Simulation summary

HSE06 hybrid DFT gives a substitutional cobalt impurity at the hafnium site (Co_Hf) (10-fold site) in Hf3Te2 in I4/mmm (1 in 15) (remark: doubtful: it includes the strain energy of another functional's geometry) a substitution energy of 0.46 eV.